Calculated properties

Compound; Symmetry; Case; experimental value; Theory; Remark; Result
TiSi; No. 65; neutral Si vacancy (V(Si)), 32-atom cell; -; r2SCAN; -; DOS near EF (about ±0.4 eV) 0.619 states/eV per atom
ordered Ga0.25Al0.75; No. 11; -; -; PBE; -; "a-axis length 7.049 angstrom; unit-cell parameter b 2.908 angstrom; lattice parameter c 7.050 angstrom; density ρ 3.676 g/cc; average nearest-neighbor distance 2.846 angstrom; lattice angle β of the conventional cell 109.6 °"
ordered CdS0.5Se0.5; No. 160; As incorporated on the S sublattice (As(S)), under +0.5% of biaxial strain in the (0001) plane ({111} on the underlying cubic axes), 1 in 7; -; PBE; doubtful: it includes the strain energy of another functional's geometry; substitution energy E_sub 2.3 eV
PbSnSe2; R-3m; (11-20) surface, 4.3 Å film; -; PBEsol; -; E_vac − E_VBM 4.7 eV
SiGeN2O; No. 9; -; -; LDA; doubtful: it includes the strain energy of another functional's geometry; mixing energy relative to Ge2N2O and Si2N2O in the Cmc21 structure 0.275 meV atom⁻¹
CoNiSi4; No. 123; Pt incorporated on the Ni sublattice (Pt(Ni)), 1 in 4; -; AM05; -; DOS near EF (about ±0.4 eV) 0.210 states/eV per atom
ordered In0.5Ga0.5As(11-20) slab; No. 156; 10.5 Å film; -; PBE; -; E_vac − E_CBM 4.2 eV
HfZrTi2O8; No. 82; -; -; PBEsol; -; conduction-band effective mass 4.95 m_e
InAlPAs; P3m1; (11-20) surface, 8.2 Å film; -; rev-vdW-DF2; doubtful: it includes the strain energy of another functional's geometry; specific surface energy 0.6 J m⁻²
WCr2P3; No. 187; -; -; PBEsol; -; DOS near EF (about ±0.2 eV) 0.554 states/eV per atom
TiSi4C5; No. 160; neutral C self-interstitial (C(i)), 40-atom cell, from the pure elements; -; rev-vdW-DF2; doubtful: it includes the strain energy of another functional's geometry; formation energy 1.9 eV
nantokite (CuCl); -; -; band gap 3.4 eV (direct); HSE06+D3(BJ); -; computed bandgap 2.3 eV